[r2SCAN] IrPdZnGa (space group P4mm): G = 64.6 GPa, Young's modulus E = 175 GPa, Poisson's ratio ν = 0.35, crystallographic density Dx = 13 g/cm³, bulk modulus B = 197 GPa, universal anisotropic index = 1.3
[r2SCAN] Nb₂CoB₂ (space group Immm): G = 181 GPa, Young's modulus E = 441 GPa, Poisson's ratio ν = 0.22, crystallographic density Dx = 7.99 g/cm³, bulk modulus B = 259 GPa, universal anisotropic index = 0.12